First-principles data

Task: estimate the HSE06 hybrid DFT result for HBO (space group I41md).
Answer: calculated bandgap energy 9.51 eV